We ran r²SCAN on Li on Ga's site next to Si on Ga's site in β-Ga2O3 (space group C2/m) (charge 0, at a 4-fold site of Ga, C1 symmetry, local vibrational mode: the 2nd highest of 3, mainly a stretch of O-Si) (remark: its lab check passed, but had no case like this) and found that its harmonic vibrational frequency shift on substituting ³⁰Si for the defect's ²⁸Si is -8.8 cm-1 and its Δω<sub>harm</sub> (¹⁶O → ¹⁸O at an O site 1.66 Å from the defect Si) is -15.0 cm-1.
When Bi on Ge's site next to S on Ge's site in diamond-cubic Ge (space group Fd-3m) (at the measured lattice, charge -1, Cs symmetry, local vibrational mode: the highest of 2, an asymmetric Ge-S-Ge stretch) is calculated with r²SCAN, the harmonic frequency shift Δω for ³⁴S relative to ³²S at the defect's sulfur site is -8.6 cm-1.
We ran r²SCAN on N on Se's site next to a vacancy of Se in 2H-WSe2 (space group P63/mmc) (2H polytype, at the measured lattice, charge -1, C1 symmetry, local vibrational mode: the 3rd highest of 4) (remark: the ground state's spin is unsure) and found that its isotopic shift in harmonic frequency on replacing the defect's ¹⁴N with ¹⁵N is -17.6 cm-1.
When F substituting for O adjacent to Si substituting for In in bixbyite diindium trioxide (space group Ia-3) (charge +2, C1 symmetry, local vibrational mode: the 3rd highest of 5) is calculated with r²SCAN (remark: its lab check passed, but had no case like this), the harmonic vibrational frequency shift on substituting ³⁰Si for the defect's ²⁸Si is -8.3 cm-1.
We ran r²SCAN on Si on B's site next to interstitial H in cubic BAs (space group F-43m) (charge 0, C3v symmetry, local vibrational mode: the 2nd highest of 4, a bend or wag of H across its bond to Si, 2-fold degenerate) and found that its change in harmonic wavenumber upon deuteration at the defect's H site is -314.1 cm-1 and its H/D wavenumber ratio in the harmonic approximation on deuteration of the defect is 1.401.
When Al substituting for Si adjacent to the O interstitial in 4H-carborundum (4H polytype, charge 0, Cs symmetry, local vibrational mode: the highest of 2, mainly a stretch of C-O) is calculated with r²SCAN, the ν<sub>harm</sub>(¹⁸O) − ν<sub>harm</sub>(¹⁶O) for isotopic substitution of the defect O is -29.7 cm-1 and the isotopic shift Δω in the harmonic approximation (¹³C relative to ¹²C at a site 1.38 Å from the O of the defect) is -25.7 cm-1.
When Cl substituting for S adjacent to the H interstitial in 2H-moly disulfide (space group P6<sub>3</sub>/mmc) (2H polytype, at the measured lattice, charge -1, Cs symmetry, local vibrational mode: the 2nd highest of 4) is calculated with r²SCAN, the change in harmonic wavenumber upon deuteration at the defect's H site is -345.5 cm-1 and the H/D wavenumber ratio in the harmonic approximation on deuteration of the defect is 1.404.
We ran r²SCAN on the H interstitial adjacent to the O self-interstitial in ferroelectric orthorhombic hafnium(IV) oxide (charge -1, at a 3-fold site of O, C1 symmetry, local vibrational mode: the 3rd highest of 3, a bend or wag of H across its bond to O) and found that its ν<sub>harm</sub>(¹⁸O) − ν<sub>harm</sub>(¹⁶O) for isotopic substitution of the defect O is -1.5 cm-1.